Calculated properties

Hf4Ag3AuCu16 (P-43m) by DFT-r2SCAN → ρ 11.40 g/cc, average nearest-neighbor distance 2.571 Å, a-axis length 6.897 Å, mean bond length at the Au site for 16-fold coordination 2.891 Å, mean bond length at the Ag site for 16-fold coordination 2.891 Å
Ca3Hg2As2P2 (Cm) by DFT-r2SCAN → ρ 5.839 g/cc, average nearest-neighbor distance 2.695 Å, a-axis length 15.62 Å, unit-cell edge length b 4.327 Å, length of lattice vector c 6.701 Å, cell angle beta (conventional cell) 112.9 °
Cu2SiSe2S (Cmc21) by DFT-HSE06 → ρ 4.821 g/cc, average nearest-neighbor distance 2.249 Å, a-axis length 11.52 Å, unit-cell edge length b 6.636 Å, length of lattice vector c 6.222 Å, mean bond length at the S site for 4-fold coordination 2.275 Å
Zr4Y3LaO14 (No. 166) by DFT-r2SCAN → ρ 5.578 g/cc, average nearest-neighbor distance 2.140 Å, a-axis length 7.485 Å, length of lattice vector c 18.31 Å, mean bond length at the Zr site for 6-fold coordination 2.088 Å
PdCu2Ag2 (No. 38) by DFT-r2SCAN → ρ 10.26 g/cc, average nearest-neighbor distance 2.668 Å, a-axis length 3.905 Å, unit-cell edge length b 3.912 Å, length of lattice vector c 19.03 Å, mean bond length at the Cu site for 12-fold coordination 2.710 Å
Al2In2PSbAs2 (No. 35) by DFT-HSE06 → ρ 4.627 g/cc, average nearest-neighbor distance 2.507 Å, a-axis length 8.389 Å, unit-cell edge length b 8.421 Å, length of lattice vector c 5.956 Å, mean bond length at the As site for 4-fold coordination 2.565 Å
PdSiGe2P2 (P1) by DFT-r2SCAN → ρ 5.203 g/cc, average nearest-neighbor distance 2.337 Å, a-axis length 4.963 Å, unit-cell edge length b 5.652 Å, length of lattice vector c 8.225 Å, mean bond length at the Si site for 4-fold coordination 2.379 Å
Ag6Co2Ti5Zr3 (No. 107) by DFT-r2SCAN → ρ 7.638 g/cc, average nearest-neighbor distance 2.803 Å, a-axis length 4.268 Å, length of lattice vector c 30.50 Å, mean bond length at the Ti site for 12-fold coordination 2.893 Å, mean bond length at the Zr site for 12-fold coordination 2.957 Å
Rb2Na2Cd2TeSe3 (Pm) by DFT-PBEsol → ρ 4.348 g/cc, average nearest-neighbor distance 2.933 Å, a-axis length 6.543 Å, unit-cell edge length b 6.494 Å, length of lattice vector c 7.941 Å, cell angle beta (conventional cell) 114.1 °
Cu2Pt3Fe4 (No. 12) by DFT-PBEsol → ρ 13.52 g/cc, average nearest-neighbor distance 2.568 Å, a-axis length 8.458 Å, unit-cell edge length b 3.697 Å, length of lattice vector c 7.834 Å, cell angle beta (conventional cell) 110.3 °
CaBa3Te2Se2 (No. 65) by DFT-HSE06 → ρ 4.764 g/cc, average nearest-neighbor distance 3.274 Å, a-axis length 9.533 Å, unit-cell edge length b 13.25 Å, length of lattice vector c 4.776 Å, mean bond length at the Se site for 6-fold coordination 3.354 Å
Ga3Zn6Au3SrBa2 (No. 42) by DFT-r2SCAN → ρ 7.921 g/cc, average nearest-neighbor distance 2.758 Å, a-axis length 6.383 Å, unit-cell edge length b 19.25 Å, length of lattice vector c 10.61 Å, mean bond length at the Ba site for 18-fold coordination 3.543 Å
Cu2NaKRb2As2 (No. 6) by DFT-PBEsol → ρ 3.844 g/cc, average nearest-neighbor distance 2.822 Å, a-axis length 6.279 Å, unit-cell edge length b 5.739 Å, length of lattice vector c 6.325 Å, cell angle beta (conventional cell) 104.9 °
Cd3Y (No. 71) by DFT-PBEsol → ρ 8.153 g/cc, average nearest-neighbor distance 3.042 Å, mean bond length at the Y site for 8-fold coordination 3.043 Å
CuCo2La6Ba3 (No. 162) by DFT-PBEsol → ρ 5.582 g/cc, average nearest-neighbor distance 3.086 Å, a-axis length 7.142 Å, length of lattice vector c 9.608 Å, mean bond length at the Co site for 6-fold coordination 2.732 Å, mean bond length at the Cu site for 6-fold coordination 2.906 Å
Nb4SeS11 (No. 6) by r2SCAN+D3(BJ) → ρ 4.424 g/cc, average nearest-neighbor distance 2.448 Å, a-axis length 9.437 Å, unit-cell edge length b 3.384 Å, length of lattice vector c 9.821 Å, cell angle beta (conventional cell) 106.0 °
Ta3Si2 (No. 127) by DFT-r2SCAN → ρ 12.71 g/cc, average nearest-neighbor distance 2.530 Å, a-axis length 6.682 Å, length of lattice vector c 3.505 Å, mean bond length at the Ta site for 4-fold coordination 2.629 Å
TiHfGe2Se8 (No. 82) by DFT-r2SCAN → ρ 6.253 g/cc, average nearest-neighbor distance 2.474 Å, a-axis length 6.215 Å, length of lattice vector c 13.80 Å, mean bond length at the Hf site for 8-fold coordination 2.784 Å, mean bond length at the Ti site for 8-fold coordination 2.739 Å
Ni6ZnGe (P4/mmm) by DFT-PBEsol → ρ 9.295 g/cc, average nearest-neighbor distance 2.482 Å, mean bond length at the Ge site for 12-fold coordination 2.488 Å, mean bond length at the Zn site for 12-fold coordination 2.497 Å
Nb5TaB8 (No. 5) by DFT-r2SCAN → ρ 8.322 g/cc, average nearest-neighbor distance 2.070 Å, a-axis length 4.559 Å, unit-cell edge length b 14.07 Å, length of lattice vector c 4.559 Å, cell angle beta (conventional cell) 92.89 °
Ir3NiMo2Hg2 (No. 107) by DFT-r2SCAN → ρ 16.40 g/cc, average nearest-neighbor distance 2.702 Å, a-axis length 3.983 Å, length of lattice vector c 15.68 Å, mean bond length at the Ir site for 12-fold coordination 2.808 Å, mean bond length at the Ni site for 12-fold coordination 2.793 Å
Ir4SiGe (Pmn21) by DFT-r2SCAN → ρ 17.37 g/cc, average nearest-neighbor distance 2.454 Å, a-axis length 4.024 Å, unit-cell edge length b 5.344 Å, length of lattice vector c 7.730 Å, mean bond length at the Si site for 7-fold coordination 2.490 Å
HgZnCd4Se5Te (No. 8) by DFT-HSE06 → ρ 5.897 g/cc, average nearest-neighbor distance 2.618 Å, a-axis length 16.11 Å, unit-cell edge length b 4.338 Å, length of lattice vector c 10.36 Å, cell angle beta (conventional cell) 105.6 °
Cd4S2TeSe (No. 82) by DFT-HSE06 → ρ 5.227 g/cc, average nearest-neighbor distance 2.606 Å, a-axis length 6.122 Å, length of lattice vector c 12.21 Å, mean bond length at the Se site for 4-fold coordination 2.675 Å, mean bond length at the Te site for 4-fold coordination 2.804 Å
LaY3Ru4Pb4Si4 (Cm) by DFT-r2SCAN → ρ 8.534 g/cc, average nearest-neighbor distance 2.599 Å, a-axis length 9.009 Å, unit-cell edge length b 8.592 Å, length of lattice vector c 9.363 Å, cell angle beta (conventional cell) 109.9 °
Bi8Mg4Eu3Sr (No. 38) by DFT-PBEsol → ρ 8.207 g/cc, average nearest-neighbor distance 3.149 Å, a-axis length 6.480 Å, unit-cell edge length b 6.480 Å, length of lattice vector c 22.29 Å, mean bond length at the Eu site for 12-fold coordination 3.542 Å
AuAgCs2Cl5F (No. 42) by DFT-HSE06 → ρ 4.176 g/cc, average nearest-neighbor distance 2.520 Å, a-axis length 10.57 Å, unit-cell edge length b 11.51 Å, length of lattice vector c 10.03 Å
CdAgBaGe2 (No. 22) by DFT-r2SCAN → ρ 6.972 g/cc, average nearest-neighbor distance 2.822 Å, mean bond length at the Cd site for 4-fold coordination 2.775 Å
NpY3Sb4 (No. 221) by DFT-PBEsol → ρ 7.188 g/cc, average nearest-neighbor distance 3.058 Å, a-axis length 6.117 Å, mean bond length at the Np site for 6-fold coordination 3.058 Å, mean bond length at the Y site for 6-fold coordination 3.058 Å
BaSiGe (P213) by DFT-HSE06 → ρ 4.983 g/cc, average nearest-neighbor distance 2.791 Å, a-axis length 6.821 Å, mean bond length at the Si site for 3-fold coordination 2.496 Å, mean bond length at the Ge site for 3-fold coordination 2.496 Å
Ba2Li4AsP3 (No. 38) by DFT-PBEsol → ρ 3.894 g/cc, average nearest-neighbor distance 2.639 Å, a-axis length 6.275 Å, unit-cell edge length b 6.271 Å, length of lattice vector c 10.19 Å, mean bond length at the As site for 5-fold coordination 2.596 Å
Ni2Os2Y4SiGe7 (No. 8) by DFT-r2SCAN → ρ 7.857 g/cc, average nearest-neighbor distance 2.530 Å, a-axis length 8.246 Å, unit-cell edge length b 8.417 Å, length of lattice vector c 8.702 Å, cell angle beta (conventional cell) 103.4 °